| compound | space group | case | theory | remark | result |
|---|---|---|---|---|---|
| orthorhombic Ga3AlP2Sb2 | #35 | - | AK13 | - | CBM effective mass 0.23 m_0 |
| orthorhombic Ti3Ta6Mo2W | #71 | - | PBEsol | - | volume per atom 16.7 Å³/atom |
| hexagonal TaWPt6 | #187 | - | PET-OMat-S (machine-learned potential) | - | lowest zone-center optical phonon frequency (negative if imaginary) 63.36 cm⁻¹ |
| TaPt6Al | P4/mmm | - | PET-OMat-S (machine-learned potential) | - | formation energy per atom -0.73 eV/atom |
| orthorhombic BaAg2HfS4 | #23 | - | PET-OMat-S+D3(BJ) (machine-learned potential) | - | volume per atom 24.4 Å³/atom |
| monoclinic Na2LaScSeS3 | #6 | - | PBEsol | - | harmonic mean of the directional hole effective masses 0.607 m_0; Hill-averaged shear modulus GH 27.68 GPa; E_Hill 69.00 GPa; Poisson's ratio (Voigt–Reuss–Hill average) 0.246; longitudinal wave velocity of the polycrystalline aggregate 4.743 km s⁻¹ |
| hexagonal Zr4SnC2As | #187 | - | PBEsol | - | formation energy per atom -0.99 eV/atom |
| monoclinic InAlTe2 | #8 | - | PBEsol | - | formation energy per atom -0.31 eV/atom |
| orthorhombic Pd6CuAu2Zn3 | #65 | at a pressure of 20 GPa | PBEsol | without LO-TO splitting | maximum zone-center phonon frequency (no LO-TO splitting) 273 cm⁻¹ |
| orthorhombic Ba4SeTe3 | #65 | - | r2SCAN | - | volume per atom 42.2 Å³/atom |
| monoclinic Al2C3 | #12 | - | r2SCAN | - | density of states N(E) averaged over approximately EF ± 0.2 eV 0.203 states/eV per atom |
| rhombohedral Ag3LuBr6 | #146 | - | HISS+SOC | - | calculated bandgap energy 3.92 eV |